{"compound": "CrNbTe₅", "space_group": "P2₁/m", "method": "r2SCAN+rVV10", "formation energy from the elements [eV/atom]": -0.42}
{"compound": "BaAg₂Te₂", "space_group": "Pnma", "method": "r2SCAN", "formation energy from the elements [eV/atom]": -0.93}
{"compound": "RuBe₈Ge₃Si₄P₁₆", "space_group": "I-4", "method": "r2SCAN", "formation energy from the elements [eV/atom]": -0.36}
{"compound": "K₃La(PO₄)₂", "space_group": "P2₁/m", "method": "r2SCAN", "formation energy from the elements [eV/atom]": -2.83}
{"compound": "AgSb₂Te₄", "space_group": "R-3m", "method": "r2SCAN+D4", "formation energy from the elements [eV/atom]": -0.11}
{"compound": "Cu7Ag", "space_group": "P4/mmm", "method": "r2SCAN", "formation energy from the elements [eV/atom]": 0.05}
{"compound": "chalcopyrite BeSiAs₂", "method": "r2SCANh", "formation energy from the elements [eV/atom]": -0.31}
{"compound": "Pb3TiO5", "space_group": "P21", "method": "HSEsol", "formation energy from the elements [eV/atom]": -1.80}
{"compound": "K3U4O12", "space_group": "Im-3m", "method": "r2SCAN", "formation energy from the elements [eV/atom]": -3.21}
{"compound": "KBaBiO₄", "space_group": "P4/nmm", "method": "r2SCAN+rVV10", "formation energy from the elements [eV/atom]": -1.88}
{"compound": "Hg₈Zn₇TiO₁₆", "space_group": "C2/m", "method": "r2SCANh", "formation energy from the elements [eV/atom]": -1.06}
{"compound": "Zn₂GeON₂", "space_group": "P6₃mc", "method": "r2SCAN", "formation energy from the elements [eV/atom]": -0.77}
{"compound": "CuAs₂", "space_group": "C2/c", "method": "r2SCAN", "formation energy from the elements [eV/atom]": 0.01}
{"compound": "Sr₂HfO₄", "space_group": "P4₂/ncm", "method": "r2SCAN", "formation energy from the elements [eV/atom]": -3.45}
{"compound": "VW₄Mo₄", "space_group": "Fmmm", "method": "r2SCAN", "formation energy from the elements [eV/atom]": -0.05}
{"compound": "Pr₃CoC₄", "space_group": "C2/m", "method": "r2SCAN", "formation energy from the elements [eV/atom]": -0.27}
{"compound": "CaTiF₅", "space_group": "C2/c", "method": "r2SCAN", "formation energy from the elements [eV/atom]": -3.90}
{"compound": "HfRhSi", "space_group": "Pnma", "method": "PBEsol", "formation energy from the elements [eV/atom]": -1.12}
{"compound": "Tl₂CdBr₈", "space_group": "C2/m", "method": "r2SCAN+rVV10", "formation energy from the elements [eV/atom]": -0.69}
{"compound": "PdAu₂Se", "space_group": "Cmcm", "method": "r2SCAN", "formation energy from the elements [eV/atom]": 0.00}
{"compound": "In₂Ga₄O₉", "space_group": "C2/m", "method": "PBEsol", "formation energy from the elements [eV/atom]": -1.82}
{"compound": "ZrAl₂Ge", "space_group": "I4/mmm", "method": "r2SCAN", "formation energy from the elements [eV/atom]": -0.47}
{"compound": "HfCoGa", "space_group": "P-62m", "method": "r2SCAN", "formation energy from the elements [eV/atom]": -0.52}
{"compound": "Ca₂PtO₄", "space_group": "Cmmm", "method": "HSE06", "formation energy from the elements [eV/atom]": -2.05}